Compound; Case; Theory; Remark; Energy separation from the monolayer WS2 VBM up to the (+2/+1) transition level [eV]
an O vacancy near the interface of amorphous HfO2 on monolayer WS2; 3.0 Å into the amorphous HfO2 from interface 2, at a site bonded to 4 Hf; TASK; "one site in one model; one charge is only metastable; a nearby site is lower; a lower state of another sort isn't counted; a lower structure may be missing; the same calculation in HSE06 missed its lab check"; 2.32